Computed values

Compound & System & Functional & Remark & Result \\
\hline
Al(CH$_3$)$_3$ on F-precovered Mo(110) (10.7 F/nm²) & A = 1.12 nm² & rev-vdW-DF2 & this method missed its lab check on clean surfaces; the layer rearranges into a higher form than its reference, and a lower one may exist; the layer has a lower arrangement that the search missed & binding energy to the surface (negative if bound) -1.58 eV \\
H2S adsorbed on α-quartz SiO2(10-10) with 7.6 vicinal silanols per nm² & coverage 0.76 per nm², intact & rev-vdW-DF2//r2SCAN+rVV10 & the same calculation in r2SCAN+rVV10 missed its lab check & ΔE$_{ads}$ (negative means binding) -0.34 eV \\
octafluorocyclobutane adsorbed on Si0.5Ge0.5(100)-(2×1), with one Cl on each dimer atom & undissociated, 0.82 molecules/nm² & HSE06-D3//r2SCAN+rVV10 & not checked against measurements; one random arrangement of the alloy & ΔE$_{ads}$ (negative means binding) -0.19 eV \\
atomic Cl adsorbed on Si(111), with one CH3 on each top Si atom & at an adsorbate coverage of 0.87 per square nanometre & HSE06-D3//r2SCAN+rVV10 & not checked against measurements; the program warned about an electronic state; the gap nearly closes, so it's sensitive to the cell and method & ΔE$_{ads}$ (negative means binding) -0.72 eV; adsorption energy referenced to half a gas-phase Cl$_2$ molecule 0.60 eV \\
HCOOH on NH$_2$/NH-covered amorphous Si$_3$N$_4$ (4.3 and 4.3 per nm², respectively) & undissociated, 0.86 molecules/nm² & r2SCAN+rVV10 & not checked against measurements; one small patch, and a learned potential made the glass; the surface is metastable, as it has a lower form & ΔE$_{ads}$ (negative means binding) -1.02 eV \\
adsorbed W(CO)$_6$ on hydroxylated bixbyite-type Y$_2$O$_3$(111), 3.1 bridging OH/nm² & undissociated, 0.52 molecules/nm² & HSE06-D3//r2SCAN+rVV10 & not checked against measurements & ΔE$_{ads}$ (negative means binding) -1.88 eV \\
EtSH adsorbed on hydroxylated monoclinic HfO2(-111), with 2.3 terminal OH, 2.3 bridging OH and 2.3 H2O per nm² & undissociated, 0.76 molecules/nm² & ωB97M-V//r2SCAN+rVV10 & not checked against measurements & ΔE$_{ads}$ (negative means binding) -0.96 eV \\
surface-bound MoOI on (10$\bar{1}$1)-oriented hexagonal MoSi$_2$ with silicon termination & - & rev-vdW-DF2 & this method missed its lab check & binding energy to the surface (negative if bound) -5.70 eV; formation energy relative to Mo(s), HI(g), H$_2$O(g) and H$_2$(g) -2.26 eV \\
CH$_3$CH$_2$CH$_3$/Rh(211) & - & rev-vdW-DF2 & this method missed its lab check & binding energy to the surface (negative if bound) -0.52 eV; energy of formation from CH$_4$(g) and H$_2$(g) 0.81 eV \\
O$_2$(ads) on clean Cu(100) & undissociated, 0.99 molecules/nm² & RPBE & the same calculation in r2SCAN+rVV10 missed its lab check & ΔE$_{ads}$ (negative means binding) -1.16 eV \\
SiH$_2$Cl$_2$ adsorbed on OH/H$_2$O-terminated GaN(0001), 3 OH and 1 H$_2$O per 4 top Ga atoms & undissociated, 0.95 molecules/nm² & r2SCAN+rVV10 in VASP & not checked against measurements; the slab has an unscreened polarization field; the surface is metastable, as it has a lower form; at best metastable, as a reacted form is lower in r2SCAN+rVV10; a bond of the surface opens & ΔE$_{ads}$ (negative means binding) -0.69 eV \\
NH$_3$ adsorbed on hydroxylated monoclinic ZrO$_2$($\bar{1}$11), with 2.3 terminal OH, 2.3 bridging OH and 2.3 H$_2$O per nm² & undissociated, 0.75 molecules/nm² & RPBE-D3//r2SCAN+rVV10 & not checked against measurements & ΔE$_{ads}$ (negative means binding) -1.00 eV \\